DFT results

Cs2F6Si (#225), neutral interstitial copper (Cu(i)), 36 atoms/cell | DFT (r2SCAN) | net spin magnetisation per cell: 1 Bohr magnetons | maximum spin magnetic moment on a single atom: 0.342 Bohr magnetons
TaNb3N4 (C2), neutral Ta vacancy, 32-atom cell, from the pure elements | MACE-MPA-0 (machine-learned potential) | defect formation energy: 2.25 eV
4H-Cu, (0001) surface plane, 4.1 Å thin film | EAM (force field) | surface energy per unit area: 1.18 J/m2 [observed: Cu (Fm-3m): mean surface energy = 1.65 J/m²]
GeSi2Sn (#156), neutral vacancy on the silicon sublattice (VSi) (next to 1 Ge and 3 Sn), relative to the pure elements, supercell of 36 atoms | DFT (PBE) (remark: doubtful) | defect formation energy: 1.00 eV
zinc-blende AlAs (F-43m), Be substituting for Al, 1 in 16 | DFT (PBEsol) | length of lattice vector a: 5.652 Å | average distance from the dopant site to its 4 nearest neighbors: 2.279 Å | relative change in volume per atom: -1.736 %
SnGe (R-3m), Sb substituting for Sn, 1 in 14 | DFT (r2SCAN) | density of states N(E) averaged over approximately E_F ± 0.4 eV: 0.165 states/eV per atom
C2SiTa (#186), neutral vacancy on the carbon sublattice (VC) (next to 3 Si and 1 Ta), 32 atoms/cell | DFT (PBEsol) | avg. 1NN radial relaxation around the defect (+ outward, − inward): -0.113 Å | maximum displacement of a host atom from its unrelaxed position: 0.323 Å
InN3Y2 (#139), neutral vacancy on the nitrogen sublattice (VN) (next to 4 In and 2 Y), relative to the pure elements, supercell of 30 atoms | DFT-LDA (remark: doubtful: it includes the strain energy of another functional's geometry) | defect formation energy: 1.90 eV